| compound | symmetry | system | theory | result |
|---|---|---|---|---|
| monoclinic HfO2 | - | complex formed by the F interstitial and Hf-site Nb (F_i–Nb_Hf), charge -2, spin 1, about C1 symmetry, nucleus: Hf with 7 O at 2.07 to 2.23 Å, 3.47 Å from the atom with the most spin | HSE06 | integrated spin magnetization in the atom's Voronoi volume 0.005 electrons; atomic d spin population ρd (PAW sphere) 0.005 electrons |
| 3C-SiC | F-43m | Si-site Ag (Ag_Si), 3C polytype, charge 0, spin 3/2, about Td symmetry, nucleus: Si with 4 C at 1.85 to 1.89 Å, 3.12 Å from the atom with the most spin, mean of 12 alike | HSE06 | integrated spin magnetization in the atom's Voronoi volume 0.012 electrons; integrated s spin density inside the atomic PAW sphere -0.002 electrons; local p-channel spin population (PAW-sphere projection) -0.005 electrons; atomic d spin population ρd (PAW sphere) 0.010 electrons |